First-principles data

[r2SCAN+rVV10] CdI2Cl3 [P-1]: bulk elastic modulus = 14 GPa
[r2SCAN meta-GGA] monoclinic SrMnN2 [P21/c, no. 14]: bulk elastic modulus = 77 GPa
[r2SCAN meta-GGA] rhombohedral LiZnTiF7 [R3, no. 146]: bulk elastic modulus = 8 GPa
[r2SCAN+U] orthorhombic CuAl2O4 [Imma, no. 74]: bulk elastic modulus = 218 GPa